First-principles data

[PBEsol+DMFT] ErNiGa₅ (P4/mmm): largest persistent d-electron local moment in the paramagnet = 0.034 μ_B, maximum equal-time d-shell moment = 0.983 μ_B, quasiparticle mass enhancement 1/Z = 1.046
[PBEsol+DMFT] Nb2AlC MAX phase (P63/mmc): largest persistent d-electron local moment in the paramagnet = 0.038 μ_B, maximum equal-time d-shell moment = 1.695 μ_B, quasiparticle mass enhancement 1/Z = 1.080
[PBEsol+DMFT] ScHfIrCo (F4̄3m), +1% equibiaxial strain in (110): largest persistent d-electron local moment in the paramagnet = 0.626 μ_B, maximum equal-time d-shell moment = 1.507 μ_B, quasiparticle mass enhancement 1/Z = 1.878
[PBEsol+DMFT] V₅Ru₄Ir (P4/mmm): largest persistent d-electron local moment in the paramagnet = 0.478 μ_B, maximum equal-time d-shell moment = 1.931 μ_B, quasiparticle mass enhancement 1/Z = 1.336
[PBEsol+DMFT] La₂Ru₂Al₂C (C2/m): largest persistent d-electron local moment in the paramagnet = 0.059 μ_B, maximum equal-time d-shell moment = 1.482 μ_B, quasiparticle mass enhancement 1/Z = 1.041
[PBEsol+DMFT] DyFe₃B₂ (P6/mmm), shear strain of +6.75% between the [112̄0] and [0001] directions: largest persistent d-electron local moment in the paramagnet = 0.588 μ_B, maximum equal-time d-shell moment = 1.792 μ_B, quasiparticle mass enhancement 1/Z = 1.770
[PBEsol+DMFT] HfZr₂CrC₄ (C2/m): largest persistent d-electron local moment in the paramagnet = 1.480 μ_B, maximum equal-time d-shell moment = 2.342 μ_B, quasiparticle mass enhancement 1/Z = 2.773
[PBEsol+DMFT] Co3FePdNi3 (P4mm): largest persistent d-electron local moment in the paramagnet = 2.428 μ_B, maximum equal-time d-shell moment = 2.706 μ_B
[PBEsol+DMFT] LiFeHfSnO₆ (R3) (remark: not the ground state): largest persistent d-electron local moment in the paramagnet = 4.716 μ_B, maximum equal-time d-shell moment = 4.743 μ_B
[PBEsol+DMFT] La₃Ni₂N₆ (I4/mmm): largest persistent d-electron local moment in the paramagnet = 0.051 μ_B, maximum equal-time d-shell moment = 1.105 μ_B, quasiparticle mass enhancement 1/Z = 1.037
[PBEsol+DMFT] Fe4Ni3Pt2 (Imm2): largest persistent d-electron local moment in the paramagnet = 2.518 μ_B, maximum equal-time d-shell moment = 2.767 μ_B
[PBEsol+DMFT] Mn₂Ni₂PdCu (P4/mmm): largest persistent d-electron local moment in the paramagnet = 3.802 μ_B, maximum equal-time d-shell moment = 3.908 μ_B
[PBEsol+DMFT] Hf₆IrCo (I4/mmm): largest persistent d-electron local moment in the paramagnet = 0.742 μ_B, maximum equal-time d-shell moment = 1.548 μ_B, quasiparticle mass enhancement 1/Z = 1.431
[PBEsol+DMFT] CrZn (P4/mmm) (remark: not the ground state): largest persistent d-electron local moment in the paramagnet = 0.478 μ_B, maximum equal-time d-shell moment = 2.061 μ_B, quasiparticle mass enhancement 1/Z = 1.507
[PBEsol+DMFT] Cs₂RbNbOF₅ (I4mm): largest persistent d-electron local moment in the paramagnet = 0.979 μ_B, maximum equal-time d-shell moment = 1.468 μ_B
[PBEsol+DMFT] MnFe₄Co₂Pd (P4₂/mmc): largest persistent d-electron local moment in the paramagnet = 3.310 μ_B, maximum equal-time d-shell moment = 3.538 μ_B
[PBEsol+DMFT] Pt₃Fe₃Cu₂ (Cmmm): largest persistent d-electron local moment in the paramagnet = 2.711 μ_B, maximum equal-time d-shell moment = 2.882 μ_B
[PBEsol+DMFT] TiVCr2N4 (Pmm2), at 4.5 GPa: largest persistent d-electron local moment in the paramagnet = 2.260 μ_B, maximum equal-time d-shell moment = 2.661 μ_B
[PBEsol+DMFT] Mn₇Ga₂O₆ (C2/m): largest persistent d-electron local moment in the paramagnet = 4.661 μ_B, maximum equal-time d-shell moment = 4.701 μ_B
[PBEsol+DMFT] FeBi₂PbO₆ (R3), R3-ordered, unlike-pair fraction 29%: largest persistent d-electron local moment in the paramagnet = 4.582 μ_B, maximum equal-time d-shell moment = 4.627 μ_B
[PBEsol+DMFT] A15 Nb3Sn (Pm-3n), -2% biaxial strain in the (110) plane: largest persistent d-electron local moment in the paramagnet = 0.154 μ_B, maximum equal-time d-shell moment = 1.743 μ_B, quasiparticle mass enhancement 1/Z = 1.124
[PBEsol+DMFT] AgFe₂SbTe₄ (Ama2) (remark: not the ground state): largest persistent d-electron local moment in the paramagnet = 2.878 μ_B, maximum equal-time d-shell moment = 2.982 μ_B
[PBEsol+DMFT] Mn2Ir3Ge (P-3m1), at 6 GPa: largest persistent d-electron local moment in the paramagnet = 3.682 μ_B, maximum equal-time d-shell moment = 3.821 μ_B
[PBEsol+DMFT] Nb₂Si (I4/mcm): largest persistent d-electron local moment in the paramagnet = 0.084 μ_B, maximum equal-time d-shell moment = 1.735 μ_B, quasiparticle mass enhancement 1/Z = 1.105
[PBEsol+DMFT] Fe₂AgSe₂ (I4/mmm), lattice fixed to that of Fe₂TlSe₂: largest persistent d-electron local moment in the paramagnet = 2.461 μ_B, maximum equal-time d-shell moment = 2.721 μ_B
[PBEsol+DMFT] HfFe₂In (P4/mmm): largest persistent d-electron local moment in the paramagnet = 0.658 μ_B, maximum equal-time d-shell moment = 1.814 μ_B, quasiparticle mass enhancement 1/Z = 1.956
[PBEsol+DMFT] Mn2Pt (P-3m1), at 20 GPa: largest persistent d-electron local moment in the paramagnet = 3.310 μ_B, maximum equal-time d-shell moment = 3.516 μ_B
[PBEsol+DMFT] TiNiSi-type MnCoGe: largest persistent d-electron local moment in the paramagnet = 2.972 μ_B, maximum equal-time d-shell moment = 3.254 μ_B
[PBEsol+DMFT] MgMnRu₄Ga₂ (P4/mmm), P4/mmm-ordered, unlike-pair fraction 100%: largest persistent d-electron local moment in the paramagnet = 2.764 μ_B, maximum equal-time d-shell moment = 3.106 μ_B
[PBEsol+DMFT] AgCoS₂ (P6₃/mmc), lattice fixed to that of AgMnS₂: largest persistent d-electron local moment in the paramagnet = 0.047 μ_B, maximum equal-time d-shell moment = 1.262 μ_B
[PBEsol+DMFT] Lu₂CuO₄ (I4/mmm): largest persistent d-electron local moment in the paramagnet = 0.227 μ_B, maximum equal-time d-shell moment = 0.800 μ_B, quasiparticle mass enhancement 1/Z = 2.071
[PBEsol+DMFT] CaIrO3-type Fe₂O₃, -1.6% equibiaxial strain in (001): largest persistent d-electron local moment in the paramagnet = 4.727 μ_B, maximum equal-time d-shell moment = 4.752 μ_B